ZB GaAs, interstitial Ti atom (Tiᵢ), charge +1, spin 3/2, about Td symmetry, nucleus: As with 4 Ga at 2.46 to 2.53 Å and 1 Ti at 2.85 Å, 2.85 Å from the atom with the most spin, mean of 6 alike; DD-PBE0 on HSE06 geometries; quadrupole coupling constant e²qQ/h of ⁷⁵As: -12.2 MHz; spin density integrated over the atom's Voronoi cell: 0.086 electrons